r²SCAN predicts that the (010) HfTa5Mn6 surface (space group Cmmm, no. 65) (19.4 Å film) (remark: doubtful) has a WF of 4.73 eV.
r²SCAN+rVV10 gives a neutral Pt vacancy (V_{Pt}) (next to 4 Pt and 8 Zn) in Pt3AuZn2 (space group P4/mmm, no. 123) (24-atom cell) an average DOS within approximately ±0.4 eV of the Fermi level of 0.311 states/eV per atom.
r²SCAN+SOC gives the (101) surface of Sc6C2Bi3 (space group I4/mmm) (8.7 Å film) an average DOS within approximately ±0.2 eV of the Fermi level of 0.605 states/eV per atom.
HSE gives a neutral Cr-on-Pd antisite (site 2 of 5) in CrPd14Ga (space group P4/mmm) (32-atom cell) an average DOS within approximately ±0.4 eV of the Fermi level of 0.585 states/eV per atom, a near-EF spin polarization of 45.55 % and a largest single-site spin moment (m_max) of 3.727 μB.